DFT results

Al5Ga3Sb8 (space group P-4) by HSE06 → calculated smallest direct gap 1.56 eV